DFT results

When tetragonal Ba2Sb [I4/mmm, tetragonal] is calculated with r²SCAN, the temperature coefficient of resistance (TCR) at 300 K is 0.34 % per K, the volume resistivity at 77 K is 26 uOhm cm, the electrical resistivity ρ at 300 K of a 8 nm wire oriented along the most favourable of the three axes is 120 uOhm cm, the 300 K current-weighted mean free path of conduction electrons is 5.7 nm, the Drude lifetime τD at T = 300 K is 12 fs and the carrier thermal conductivity at 300 K according to the Wiedemann–Franz law is 6.6 W m-1 K-1.
We ran PBEsol+SOC on NaCl-type hafnium carbide and found that its temperature coefficient of resistance (TCR) at 300 K is 0.51 % per K, its volume resistivity at 77 K is 1.1 uOhm cm, its electrical resistivity ρ at 300 K of a 8 nm wire oriented along the most favourable of the three axes is 45 uOhm cm, its 300 K current-weighted mean free path of conduction electrons is 25 nm, its Drude lifetime τD at T = 300 K is 30 fs and its carrier thermal conductivity at 300 K according to the Wiedemann–Franz law is 48 W m-1 K-1.
When tetragonal SrZn11 [I41/amd, tetragonal] is calculated with r²SCAN, the temperature coefficient of resistance (TCR) at 300 K is 0.35 % per K, the volume resistivity at 77 K is 2.7 uOhm cm, the electrical resistivity ρ at 300 K of a 8 nm wire oriented along the most favourable of the three axes is 37 uOhm cm, the 300 K current-weighted mean free path of conduction electrons is 17 nm, the Drude lifetime τD at T = 300 K is 18 fs and the carrier thermal conductivity at 300 K according to the Wiedemann–Franz law is 47 W m-1 K-1.
When Y2CoGa8 [P4/mmm] is calculated with r²SCAN, the temperature coefficient of resistance (TCR) at 300 K is 0.35 % per K, the volume resistivity at 77 K is 3.9 uOhm cm, the electrical resistivity ρ at 300 K of a 8 nm wire oriented along the most favourable of the three axes is 27 uOhm cm, the 300 K current-weighted mean free path of conduction electrons is 6.9 nm, the Drude lifetime τD at T = 300 K is 8.8 fs and the carrier thermal conductivity at 300 K according to the Wiedemann–Franz law is 34 W m-1 K-1.
When rhombohedral Y2PSe [R-3m, rhombohedral] is calculated with r²SCAN, the temperature coefficient of resistance (TCR) at 300 K is 0.37 % per K, the volume resistivity at 77 K is 2.5 uOhm cm, the electrical resistivity ρ at 300 K of a 8 nm wire oriented along the most favourable of the three axes is 36 uOhm cm, the 300 K current-weighted mean free path of conduction electrons is 10 nm, the Drude lifetime τD at T = 300 K is 13 fs and the carrier thermal conductivity at 300 K according to the Wiedemann–Franz law is 41 W m-1 K-1.
We ran r²SCAN on orthorhombic Sc5AsSe4 [Immm, orthorhombic] and found that its temperature coefficient of resistance (TCR) at 300 K is 0.36 % per K, its volume resistivity at 77 K is 6.2 uOhm cm, its electrical resistivity ρ at 300 K of a 8 nm wire oriented along the most favourable of the three axes is 45 uOhm cm, its 300 K current-weighted mean free path of conduction electrons is 3.3 nm, its Drude lifetime τD at T = 300 K is 5.0 fs and its carrier thermal conductivity at 300 K according to the Wiedemann–Franz law is 20 W m-1 K-1.
We ran r²SCAN on cubic Pd2AgBi [Fm-3m, cubic] and found that its temperature coefficient of resistance (TCR) at 300 K is 0.34 % per K, its volume resistivity at 77 K is 5.3 uOhm cm, its electrical resistivity ρ at 300 K of a 8 nm wire oriented along the most favourable of the three axes is 37 uOhm cm, its 300 K current-weighted mean free path of conduction electrons is 5.8 nm, its Drude lifetime τD at T = 300 K is 6.1 fs and its carrier thermal conductivity at 300 K according to the Wiedemann–Franz law is 32 W m-1 K-1.
When hexagonal Ho3Rh9Sn3Si2 [P-62m, hexagonal] is calculated with r²SCAN, the temperature coefficient of resistance (TCR) at 300 K is 0.35 % per K, the volume resistivity at 77 K is 7.1 uOhm cm, the electrical resistivity ρ at 300 K of a 8 nm wire oriented along the most favourable of the three axes is 27 uOhm cm, the 300 K current-weighted mean free path of conduction electrons is 17 nm, the Drude lifetime τD at T = 300 K is 24 fs and the carrier thermal conductivity at 300 K according to the Wiedemann–Franz law is 20 W m-1 K-1.